Calculated properties

formula & symmetry & method & remark & hole mass (harmonic mean over directions) [m_e] \\
\hline
BaOSeSr & P4/mmm, No. 123 & PBE & doubtful & 0.989 \\